formula	system	functional	remark	cross section at the 1st of 3 maxima in the O K-edge NEXAFS spectrum [Mb]	O K-edge XAS peak cross-section (peak 2 of 3) [Mb]	O K-edge absorption cross section at the 3rd of 3 peaks [Mb]
amorphous gallium-zinc oxide (1:1 Ga:Zn)	O atom (neighbours Ga at 1.86 Å (which has 4 O), Ga at 1.86 Å (4 O), Ga at 1.89 Å (4 O)), defect-free, quenched sample 1, 1 eV broadening, energy scale calibrated to ZnO's measured peak	LAK with a full core hole on r2SCAN geometries	not checked against measurements; a learned potential made the glass	1.14	1.10	0.41